At the rev-vdW-DF2 level, AlI3 adsorbed on Al-terminated θ-CuAl2(001) precovered with 3.8 (Cp) per nm² (slab area 1.83 × 10⁻¹⁴ cm² per cell) (remark: this method missed its lab check on clean surfaces; the surface itself rearranges; the search may have missed a lower arrangement of the layer) shows an adsorbate binding energy (negative = attractive) of -1.40 eV. At the rev-vdW-DF2//r2SCAN+rVV10 level, tricarbonyl(2,3-dimethylbutadiene)ruthenium adsorbed on Si(100)-(2×1), with one OH and one H on each dimer, and every OH on the same side of the row (adsorbed as the whole molecule, 0.85 per square nanometre) (remark: not checked against measurements) shows an electronic adsorption energy ΔE$_{ads}$, exothermic negative of -0.63 eV. At the HSE06-D3//r2SCAN+rVV10 level, SiMe3Cl adsorbed on hydroxylated monoclinic ZrO2(-111), with 4.5 bridging OH per nm² (coverage 0.75 per nm², intact) (remark: not checked against measurements; at best metastable, as a reacted form is lower in r2SCAN+rVV10) shows an electronic adsorption energy ΔE$_{ads}$, exothermic negative of -0.83 eV. According to rev-vdW-DF2//r2SCAN+rVV10, SiH3(NMe2) adsorbed on bare Ge(100), with buckled dimers (p(2×2)) (adsorbed as the whole molecule, 0.78 per square nanometre) (remark: the same calculation in r2SCAN+rVV10 missed its lab check) has an electronic adsorption energy ΔE$_{ads}$, exothermic negative of -1.15 eV. According to HSE06-D3//r2SCAN+rVV10, atomic H adsorbed on β-Si3N4(0001) with 6.0 Si-H and 6.0 NH per nm² (coverage 0.67 per nm²) (remark: not checked against measurements) has an electronic adsorption energy ΔE$_{ads}$, exothermic negative of -0.05 eV and a ΔE$_{ads}$ relative to ½ H$_{2}$(g) of 2.21 eV. At the rev-vdW-DF2//r2SCAN+rVV10 level, Ta(NtBu)(NEt2)3 adsorbed on amorphous InGaZnO4 with 6.9 OH per nm² (coverage 0.43 per nm², intact) (remark: not checked against measurements; one small patch, and a learned potential made the glass; the surface is metastable, as it has a lower form; a bond of the surface opens) shows an electronic adsorption energy ΔE$_{ads}$, exothermic negative of -1.29 eV. At the RPBE-D3//r2SCAN+rVV10 level, BCl$_{3}$ adsorbed on the hydroxylated monoclinic HfO$_{2}$ (-111) surface (2.3 terminal OH/nm² and 2.3 bridging OH/nm²) (adsorbed as the whole molecule, 0.76 per square nanometre) (remark: not checked against measurements; a bond of the surface opens) shows an electronic adsorption energy ΔE$_{ads}$, exothermic negative of -1.85 eV. According to r2SCAN+rVV10, SiH3 adsorbed on α-cristobalite SiO2(101) with 2.4 OSiMe3 and 2.4 OH per nm² (coverage 0.61 per nm², intact) (remark: not checked against measurements; distant slab atoms move, so it may depend on the cell's size; one of several forms of this termination; at best metastable, as a reacted form is lower in r2SCAN+rVV10) has an electronic adsorption energy ΔE$_{ads}$, exothermic negative of -0.18 eV. According to ωB97M-V//r2SCAN+rVV10, BF3 adsorbed on amorphous Al2O3 with 7.2 OH per nm² (coverage 0.90 per nm², intact) (remark: not checked against measurements; one small patch, and a learned potential made the glass; the surface is metastable, as it has a lower form; a bond of the surface opens) has an electronic adsorption energy ΔE$_{ads}$, exothermic negative of -1.81 eV. According to r2SCAN+rVV10, HBr/GaN(10-10), clean surface (adsorbed as the whole molecule, 1.01 per square nanometre) (remark: not checked against measurements; at best metastable, as a reacted form is lower in r2SCAN+rVV10) has an electronic adsorption energy ΔE$_{ads}$, exothermic negative of -0.64 eV. At the vdW-DF2 level, MeSH adsorbed on bare TiN(100) (coverage 0.86 per nm², intact) (remark: the same calculation in r2SCAN+rVV10 missed its lab check) shows an electronic adsorption energy ΔE$_{ads}$, exothermic negative of -0.60 eV. According to optB88-vdW//rev-vdW-DF2, Rh(acac)3 adsorbed on Si-terminated MnP-type RhSi(011) (axes b < a < c) precovered with 2.5 N(CH3)2 per nm² (1.58 nm² cell, acac: acetylacetonate) (remark: the same calculation in rev-vdW-DF2 missed its lab check on clean surfaces) has an adsorbate binding energy (negative = attractive) of -1.50 eV.